Computed values

Formula & Symmetry & System & Functional & Result \\
\hline
P2RhTa & P63/mmc & wavelength: 633, thickness: 10 & r²SCAN, from the optical spectrum & free-carrier plasma frequency ω_p 4.21 eV \\
Br12CdY4 & C2/m & - & r²SCAN+rVV10 & V/N 36.2 Å³/atom \\
sodium lanthanum sulfide & Fd-3m & temperature: 1200 & PET-MAD, by classical dynamics at 300 K & linear expansion coefficient α at 300 K from uMLIP molecular dynamics 19.5 ppm/K \\
Ca5Ge3 & I4/mcm & - & r²SCAN & root mean square Fermi velocity 1.89 10⁵ m/s; ratio of the second-smallest to the smallest plasma frequency 1.0 \\